Simulation summary

Formula; Symmetry; Functional; Calculated least direct gap with spin-orbit coupling [eV]
Sr2InSbSe5; Cmc21; r2SCAN+rVV10; 1.53
KTl2BSe3; P21/m; r2SCAN+rVV10; 1.05
I3In2K; I4/mmm; r2SCAN+rVV10; 1.71
BiK2NaO4; I-4; r2SCAN meta-GGA; 2.20
calcium pyrotantalate (Ca2Ta2O7); P21; r2SCAN meta-GGA; 3.90
Al2LiO6Sb; R3; r2SCAN meta-GGA; 4.08
Bi2ScTe6Tl3; C2/m; r2SCAN+rVV10; 0.50
LaN4Rb2Re; I-4; r2SCAN meta-GGA; 2.24
PtC4N2H16Cl6; Immm; r2SCAN+rVV10; 2.31
CaHfV2O8; I-4m2; r2SCAN meta-GGA; 2.98
CsO8S2Tl; R-3; r2SCAN meta-GGA; 3.24
PbMgIn2I6; R3; r2SCAN+rVV10; 2.03